Computed values

B2GP-PLYP-D3(BJ)//ωB97X-D3(BJ) predicts that the gas-phase dissociative electron attachment e⁻ + i-C3F7 → C3F6 + F⁻ (parent molecule: heptafluoroisopropyl radical) (remark: not checked against measurements) has a thermochemical threshold energy at 0 K of -0.57 eV. r2SCAN gives Ru adatom on fcc Rh(111), one per surface cell (cell cross-section parallel to the surface: 100 Å²) a mean Rh-Ru bond length between added atoms and the substrate of 2.34 Å. r2SCAN+rVV10 gives a 5-layer stack of WS2 in AbA BcB CaC AbA CaC stacking (stacking written from the bottom layer up, anion sites capitalized) (remark: not checked against measurements) a mean electrostatic potential at layer 5's atoms minus layer 4's (from the bottom) of 46.0 mV and an electron transfer upward from layer 4 to layer 5 of -1.65 ×10¹² cm⁻². r2SCAN+rVV10 predicts that antipolar orthorhombic (Pbca) ZrO2 with Sr on 6.25% of the cation sites and compensating vacancies on 3.12% of the O sites, with the dopants filling adjacent cation planes in turn, normal to the polar phase's b axis (Zr30Sr2O62 supercell, zero stress) (remark: not checked against measurements) has a computed band gap (counting any defect levels) of 4.04 eV. RPBE ΔSCF on r2SCAN+rVV10 geometries gives a surface Ir atom (bonded to H and 9 Ir, and to C and B of the adsorbate; 0.1 Å above the adsorbate-free surface's top heavy atom) beside reacted BMe3 (split into C2H6B (on Ir) and CH3 (on Ir)) on uncovered (111) face of iridium (adsorbed at an areal density of 0.98/nm²) (remark: its lab check passed, but had no case like this; other products may be lower) a core-level Ir 4f7/2 binding energy (from the Fermi level, calibrated to one measured line) of 60.66 eV and a core-level Ir 4f7/2 binding-energy shift (relative to the substrate's own line) of -0.15 eV. rev-vdW-DF2 predicts that adsorbed CH2CH on the silicon-terminated (210) surface of TiSi (indexed with b < c < a) has a shortest bond from adsorbate C to surface Si of 1.89 Å, a shortest bond from adsorbate C to surface Ti of 2.28 Å, a shortest bond from adsorbate H to surface Ti of 2.04 Å, a longest C-H bond length within the adsorbate of 1.14 Å and a C-C bond length within the adsorbate of 1.42 Å. PBE0-D3(BJ)//ωB97X-D3(BJ) predicts that the gas-phase dissociation Re(O)Me → ReMe + O (remark: not checked against measurements; includes a large, rough spin-orbit shift) has a bond dissociation energy at 0 K of 6.42 eV. harmonic transition-state theory on r2SCAN+rVV10//rev-vdW-DF2 gives P2(a) → 2 P(a), NiSi(111), Ni/Si termination (remark: the same calculation in rev-vdW-DF2 missed its lab check on barriers) a log10 of the forward rate constant in s⁻¹ (200 °C) of 8.3, a log10 of the forward rate constant in s⁻¹ (300 °C) of 9.1, a log10 of the forward rate constant in s⁻¹ (400 °C) of 9.6 and a log10 of the backward rate constant in s⁻¹ (300 °C, per site at unit coverages) of 2.2.